Computed values

According to HSE06, La on the Hf site complexed with Si on the Hf site (La_Hf–Si_Hf) in monoclinic HfO2 (charge 0, spin 1/2, about C1 symmetry, nucleus: La with 7 O at 2.22 to 2.60 Å, part of the defect, 4.41 Å from the atom with the most spin) (remark: a lower, rearranged state exists) has a net spin on the atom (in its Voronoi cell) of 0.006 electrons, a net s spin on the atom (in its PAW sphere) of 0.001 electrons, a net p spin on the atom (in its PAW sphere) of 0.004 electrons and a net f spin on the atom (in its PAW sphere) of 0.001 electrons.
At the HSE06 on r2SCAN geometries level, a Zn atom (bonded to 4 O; 3.82 Å from the defect) at an O vacancy holding one H (charge -1; as H on metal; the missing O was bonded to 1 Ga and 3 Zn; nearest metals Zn at 1.8 Å, Zn at 1.9 Å, Ga at 2.3 Å, Zn at 2.4 Å and Zn at 3.3 Å) in a-Ga-Zn-O (cation ratio Ga:Zn = 1:2) (remark: such values missed their lab check; a learned potential made the glass; metals trap two of the electrons, and in HSE06 such forms are almost never as stable as charge +1; includes a lasting rearrangement of the glass) shows a quadrupole coupling C_Q of ⁶⁷Zn of 25.6 MHz.
At the DD-PBE0 on HSE06 geometries level, Sc on Al's site next to Zr on Al's site in wurtzite AlN in P63mc (charge 0, spin 1/2, about C1 symmetry, nucleus: Al with 4 N at 1.88 to 1.89 Å, 3.2 Å from the atom with the most spin) (remark: the isotropic part lacks core polarization) shows an isotropic ²⁷Al hyperfine coupling a of 16.3 MHz and an axial ²⁷Al hyperfine coupling b (A∥ = a + 2b) of 0.76 MHz.
At the HSE06 on r2SCAN geometries level, an O atom (bonded to 2 In, 1 Ga and 1 Zn; 2.77 Å from the defect) at an O vacancy with one H 2.1 Å away (charge -1; as H on metal; the missing O was bonded to 2 Ga and 1 Zn; the metals nearest to the vacant site are Ga at 1.6 Å, Zn at 1.9 Å, Ga at 1.9 Å, Ga at 2.7 Å and Zn at 3.4 Å) in a-In–Ga–Zn–O with cation ratio In:Ga:Zn = 2:1:1 (remark: such values missed their lab check; a learned potential made the glass; it may ionize in a larger cell; metals trap two of the electrons, and in HSE06 such forms are almost never as stable as charge +1) shows a quadrupole coupling C_Q of ¹⁷O of 3.49 MHz.
At the HISS level, interstitial hydrogen near the interfaces of a Hf0.5Zr0.5O2/SiO2 bilayer dielectric on Si(001) (1.3 Å into the amorphous SiO2 from interface 1, the upper (001) face of Si against SiO2, bonded to 1 Si at charge +1, bonded to 1 Si at charge -1) (remark: one site in one model; its rebonding leaves an atom further out short of a bond; not converged with the cell's size; its depth differs with its charge; the same calculation in HSE06 missed its lab check) shows a transition level above valence band of Si (0/-1) of 0.90 eV.
At the r2SCAN + T-matrix and Boltzmann transport level, C on the In site (C_In) in zincblende InP (charge -1, C relaxed off the site, no free-carrier scattering, 1e20 defects/cm³) (remark: this method missed its lab check on dopants that give free carriers; the defect's scattering is probably a little low; rough, as its electronic state depends on the k-points) shows a mean phonon-defect scattering rate from the force-constant change alone (0.5 THz) of 0.083 ns⁻¹, a mean phonon-defect scattering rate from the force-constant change alone (1 THz) of 2.8 ns⁻¹, a mean phonon-defect scattering rate from the force-constant change alone (1.5 THz) of 49 ns⁻¹, a mean phonon-defect scattering rate from the force-constant change alone (2 THz) of 78 ns⁻¹ and a mean phonon-defect scattering rate from the force-constant change alone (3 THz) of 120 ns⁻¹.
At the r2SCAN+rVV10//rev-vdW-DF2 level, the dissociation of adsorbed Al(CH2CHCH2)(CH3)2 into adsorbed Al(CH3)2 and CH2CHCH2 on the Al-terminated NiAl(100) surface (remark: this method puts whole depositions too far uphill) shows a reaction energy (each species adsorbed separately) of -0.63 eV.
According to r2SCAN, ZrO2 in P4_2/nmc (tetragonal structure, in tension along [100], other stresses relaxed) (remark: past the first instability in r2SCAN) has a true tensile stress (at 32.5% tensile strain) of 27.9 GPa, a true tensile stress (at 35% tensile strain) of 28.0 GPa, a true tensile stress (at 37.5% tensile strain) of 27.8 GPa and a true tensile stress (at 40% tensile strain) of 27.3 GPa.
At the ωB97M-V//ωB97X-D3(BJ) level, the protolytic elimination of CH3CHCH2 from Mo(CH2CHCH2)4 + CH3OH to form Mo(CH2CHCH2)3(CH3O) in the gas phase shows a Eckart tunneling factor at the highest transition state (100 °C) of 2.8, a Eckart tunneling factor at the highest transition state (200 °C) of 1.8, a Eckart tunneling factor at the highest transition state (300 °C) of 1.5 and a Eckart tunneling factor at the highest transition state (400 °C) of 1.3.
According to r2SCAN on r2SCAN+rVV10 geometries, a surface O atom (bonded to 3 La, and to C of the adsorbate; 0.4 Å above the adsorbate-free surface's top heavy atom) beside intact adsorbed acetylacetone (enol) on adsorbate-free hexagonal La2O3(0001) (coverage 0.83 per nm²) (remark: at best metastable, as a reacted form is lower) has a Bader charge of O (ground state) of -1.28 e.
According to HSE06 + one-dimensional multiphonon theory, Cl on O's site in cubic Y2O3 in Ia-3 (net spin 1 μB at charge 0 and 2 μB at charge -1) (remark: the carrier changes its orbital on the way; such values missed their lab check badly, and real capture can be far faster) has a direct multiphonon capture cross-section at 300 K (electron capture at charge 0) of 9.9e-16 cm², a direct multiphonon capture cross-section at 150 K (electron capture at charge 0) of 2.4e-16 cm², a direct multiphonon capture cross-section at 450 K (electron capture at charge 0) of 2e-15 cm², a direct multiphonon capture coefficient at 300 K (electron capture at charge 0) of 1.6e-08 cm³/s and an activation energy of the capture cross-section near 300 K (electron capture at charge 0) of 0.05 eV.
At the r2SCAN + defect scattering theory level, N at an interstitial site complexed with a vacancy (N_i–V_Ru) in Ru in P6_3/mmc shows a residual resistivity in the dilute limit (averaged over directions) of 9.65 μΩ cm per at.%, a residual resistivity in the dilute limit (along a) of 10.3 μΩ cm per at.% and a residual resistivity in the dilute limit (along c) of 8.37 μΩ cm per at.%.
At the RPBE//rev-vdW-DF2 level, NH2N adsorbed on the Rh (100) facet (remark: the same calculation in rev-vdW-DF2 missed its lab check) shows a formation energy (against NH3(g) and H2(g)) of 1.75 eV.
At the PBEsol level, diffusion of Nb-site Au via Nb vacancies in Nb in Im-3m (path: the lowest for long-range travel) (remark: an unconfirmed saddle) shows a migration barrier of 1.00 eV.
At the optB88-vdW//rev-vdW-DF2 level, HCOOH(a) → HCO(a) + OH(a) on Mo(110) precovered with 7.1 × 10¹⁴ CO/cm² (1.12 nm² cell) (remark: the same calculation in rev-vdW-DF2 missed its lab check on clean surfaces' barriers) shows an activation barrier from the adsorbed reactant of 0.31 eV and an energy of the transition state less that on the clean surface, both relative to the gas of 0.25 eV.
At the LAK on r2SCAN geometries level, an O atom (bonded to 1 In and 3 Zn; 3.23 Å from the defect) at an O vacancy with one H 2.6 Å away (charge -1; as H on metal; the missing O was bonded to 2 In and 1 Zn; the metals nearest to the vacant site are Zn at 1.7 Å, In at 1.7 Å, In at 1.9 Å, In at 3.2 Å and Zn at 3.7 Å) in a-In-Zn-O (cation ratio In:Zn = 1:2) (remark: such values missed their lab check; a learned potential made the glass; metals trap two of the electrons, and in HSE06 such forms are almost never as stable as charge +1) shows a quadrupole coupling C_Q of ¹⁷O of 2.23 MHz.
According to r2SCAN, an O atom (bonded to 4 Zn; 3.14 Å from the defect) at an O vacancy (charge +2; the missing O was bonded to 2 In and 2 Zn; nearest metals In at 2.2 Å, Zn at 2.5 Å, Zn at 2.5 Å, Zn at 2.9 Å and Zn at 3.2 Å) in a-In–Ga–Zn–O with cation ratio In:Ga:Zn = 5:1:6 (remark: such values missed their lab check; a learned potential made the glass; includes a lasting rearrangement of the glass) has a quadrupole coupling C_Q of ¹⁷O of 2.01 MHz and a field-gradient asymmetry η of 0.44.
At the HSE06-D3(BJ)//r2SCAN+rVV10 level, the etch step F2(g) → F (on the site's neighbour Si) + F (on the site's own Si), with the surface's Si-Si (the named bond) parted (the first reaction of F2 near the Si-Si back bond of (*GeH)(*Si)2SiH) on (100)-oriented Si0.5Ge0.5 with a 2×1 surface whose dimer atoms each carry one H (near the site: one Si that starts bonded to Si at 2.35, Si at 2.36, Si at 2.40 and Ge at 2.41 Å, 1.22 nm² cell) (remark: its k-points omit Γ, so the gap may be too wide; one random arrangement of the alloy) shows a computed gap of the thin slab with its surface states (before the step) of 2.07 eV, a highest occupied level of the slab (before the step, relative to vacuum) of -5.27 eV, a lowest unoccupied level of the slab (before the step, relative to vacuum) of -3.20 eV and a computed gap of the thin slab with its surface states (with the products adsorbed) of 2.13 eV.
According to r2SCAN+rVV10, the band of the antisymmetric C-H stretch of CH3 bonded to N (the lower in wavenumber of 2 such; 7 modes per cell) at the reacting site after the step O-H* + Mo(NMe2)4 → O-Mo(NMe2)3* + HNMe2 on hydroxylated (101) face of α-cristobalite SiO2 with 4.9 OH nm⁻² present as single silanols (1.6 nm² cell) (remark: such values missed their lab check in r2SCAN+rVV10; the product may have lower forms) has a harmonic wavenumber (intensity-weighted mean) of 3019 cm-1, an anharmonic wavenumber (Morse estimate) of 2869 cm-1 and a harmonic wavenumber with D in place of H of 2237 cm-1.
According to r2SCAN on HSE06 geometries, W on Hf's site in HfZrO4 in Pc (polar orthorhombic phase, Hf and Zr in alternate (001) planes, charge -1, spin 3/2, about C1 symmetry, nucleus: O with 1 Hf at 2.03 Å and 2 Zr at 2.03 to 2.14 Å, 2.8 Å from the atom with the most spin) has a net spin on the atom (in its Voronoi cell) of 0.038 electrons.
At the LAK ΔSCF on r2SCAN geometries level, a Zn atom (neighbours O at 1.88, 1.93, 2.01 and 2.25 Å; nearest metal Ga at 2.84 Å; 2.48 Å from the defect) at interstitial H (charge +1; as a hydroxyl; nearest metals Ga at 2.3 Å, Zn at 2.4 Å, Zn at 2.5 Å, Ga at 2.7 Å and Ga at 2.8 Å) in a-Ga-Zn-O (cation ratio Ga:Zn = 1:1) (remark: not checked against measurements; a learned potential made the glass; without the cell's charged background, about 0.2 eV higher per unit of positive charge) shows a core-level Zn 2p binding-energy shift (relative to its element's mean in the defect-free film) of 0.71 eV.
At the r2SCAN+rVV10 level, S diffusion along the coherent interface of Cu(111) with two sheets of h-BN (matched at 1:1 surface cells, rotated by 0°, BN strained by 0.7% and 0.7%) (remark: the same calculation in r2SCAN missed its lab check; an idealized interface) shows an energy of the substitutional S above the most stable state of S there of 0.00 eV, an energy of the pair of substitutional S and a vacancy on Cu sites above the most stable state of S there of 0.56 eV and an energy of the S interstitial or interstitialcy above the most stable state of S there of 1.04 eV.
According to r2SCAN+rVV10 on rescaled r2SCAN geometries, P at an interstitial site (P_i) in TiN in Fm-3m (P takes a site of N and pushes that atom out, under 1 bar each of PH3 and H2, if no compound forms) (remark: not checked against measurements; the small cell strains the interstitial, raising its energy) has a log10 of the solubility in P atoms per host atom (100 °C) of -111.0, a log10 of the solubility in P atoms per host atom (400 °C) of -61.0 and a log10 of the solubility in P atoms per host atom (800 °C) of -37.7.
At the PBE0-D3(BJ)/SMD//B3LYP-D4 level, the aqueous cleavage of the Si-O bond of Si(CH3)2-O in the ring Si(CH3)2O(SiH2O) (a cluster model of a low-k organosilicate) by H3PO4 (3 further explicit waters, etchant at 1 mol/L, associative path) (remark: this method missed its lab check; the change with temperature is unreliable) shows a log10 of the Eyring rate per bond in s⁻¹ (80 °C, 1 mol/L of etchant) of 3.6 and a log10 of the Eyring rate per bond in s⁻¹ (160 °C, 1 mol/L of etchant) of 3.5.